First-principles data

formula, space group, case, theory, remark, result
Ag2HgSiTe2Se2, C2, -, r2SCAN + SOC, "The undoped crystal's own electrons and holes change the coefficient by 10 μV/K or more up to 10¹⁸ per cm³ at 600 K and up to 10¹⁹ at 900 K, and the second set's often at heavier doping and lower temperature too. Those values, of which some even have their sign reversed, hang on the gap, and on giving electrons and holes the same relaxation time. r2SCAN usually makes a gap too narrow. HSE06 gives these bands a gap of 0.88 eV", intrinsic carrier concentration n_i at T = 300 K 3.2e+14 cm^-3; intrinsic carrier concentration n_i at T = 600 K 1.6e+17 cm^-3; intrinsic carrier concentration n_i at T = 900 K 2.1e+18 cm^-3
Ni(BrO4)2·6H2O, P-3, -, r2SCAN+rVV10, without LO-TO splitting, top zone-centre optical mode 3661 cm^-1
Ba5Au2O8, I4/mmm, at 300 K, r²SCAN, -, phonon frequency at which cumulative κ_lat reaches 50% of the total 49 cm^-1; phonon frequency at which cumulative κ_lat reaches 90% of the total 293 cm^-1
Sr2AgBi, Fm-3m, free holes, HSE06 + SOC, -, Seebeck coefficient S at T = 300 K and doping concentration 1e+18 cm⁻³ -8 μV K⁻¹; Seebeck coefficient S at T = 300 K and doping concentration 1e+19 cm⁻³ 105 μV K⁻¹; Seebeck coefficient S at T = 300 K and doping concentration 1e+20 cm⁻³ 74 μV K⁻¹; Seebeck coefficient S at T = 300 K and doping concentration 1e+21 cm⁻³ 35 μV K⁻¹
quadruple perovskite DyCu3Fe4O12, Im-3, -, r2SCAN+U, -, root-mean-square displacement of Dy along one axis at 298 K 0.089 angstrom; root-mean-square displacement of Cu along one axis at 298 K 0.060 angstrom; root-mean-square displacement of Fe along one axis at 298 K 0.062 angstrom; root-mean-square displacement of O along one axis at 298 K 0.074 angstrom
KAgF4, I4/mcm, -, r²SCAN, -, max. phonon frequency 630 cm^-1; maximum ω_LO(Γ) 630 cm^-1; centroid of the phonon DOS 240 cm^-1; Debye temperature from the mean phonon frequency 461 K; widest phononic band gap 201 cm^-1; zero-point energy 44.7 meV atom⁻¹
SrGeTeO6, P312, -, r²SCAN, -, n_o 1.846; refractive index n_c (E ∥ c) 1.690
LiP5, Pna2_1, -, r²SCAN, -, elastic stiffness constant C44 16.8 GPa; elastic stiffness constant C55 37.4 GPa; elastic stiffness constant C66 14.4 GPa